GGA-PBEsol predicts that a (001) thin film of ZrMg (~10 Å slab cut parallel to {100} of the cubic parent structure, with Cd occupying the outermost Mg sites) has an avg. NN distance r_NN of 3.054 Å, an out-of-plane distance between the outermost atoms of 6.691 Å and a distance from a substituent to the closest unsubstituted atom of the slab of 3.080 Å.

GGA-PBEsol predicts that FeMo₂Ta₃ (110) in No. 123 (4.5 Å slab) has an avg. NN distance r_NN of 2.510 Å, a slab thickness between the outermost nuclei of 2.091 Å and a smallest interatomic separation of 2.397 Å.

r²SCAN gives the (100) surface of HfPt2 in I4/mmm (8.6 Å film) an avg. NN distance r_NN of 2.711 Å, a slab thickness between the outermost nuclei of 6.667 Å and a smallest interatomic separation of 2.629 Å.

GGA-PBEsol gives the (001) surface of V in Im-3m (5.9 Å film) an avg. NN distance r_NN of 2.488 Å, a slab thickness between the outermost nuclei of 4.178 Å and a smallest interatomic separation of 2.488 Å.